EAM (force field) run on Co3Ni2 (space group P4/mmm) finished: B_0 = 179 GPa